[PET-OMAD-S (machine-learned potential)] Si2GeSn (Pmm2), +4.5% biaxial strain in the (001) plane: energy relative to the unstrained cell = 27.61 meV/atom, mean in-plane stress, positive in tension = 3.897 GPa
[optB86b-vdW] CoLa2MgO6 (R-3): density of states within about 0.2 eV of the Fermi level = 0.566 states/eV per atom, spin polarisation near the Fermi level = -99.77 %, largest spin moment on one atom = 0.733 μB
[DFT-LDA] 2H-SnS2: lowest optical phonon at the zone centre (negative if imaginary) = 202.7 cm⁻¹
[DFT (PBEsol)] AuZrMg (P-62m): density = 8.882 g/cm³, mean distance to the nearest neighbour = 2.772 Å, lattice constant a = 7.337 Å, lattice constant c = 3.759 Å, mean distance from the Au site to its first shell of neighbours = 2.816 Å